Simulation summary

1. AlN (wurtzite), Gd content 8.33% of cation sites, (0001) film at -2% biaxial strain, one quasi-random Al44Gd4N48 cell, single domain: LDA (remark: the same calculation in r2SCAN+rVV10 missed its lab check) clamped-film piezoelectric coefficient d$_{33}$,f along the film normal 3.66 pm/V
2. gaseous MnBr(CO)4, name: bromotetracarbonylmanganese: binary-encounter-Bethe (BEB) theory on Hartree-Fock orbitals with an ωB97M-V threshold (remark: not checked against measurements; its ionization threshold is unsure; Hartree-Fock's electronic state may differ from DFT's) electron-impact TICS at 10 eV 0.185 Å², electron-impact TICS at 12 eV 0.856 Å², electron-impact TICS at 15 eV 2.21 Å², electron-impact TICS at 20 eV 4.52 Å², electron-impact TICS at 30 eV 9.49 Å², electron-impact TICS at 50 eV 14.4 Å²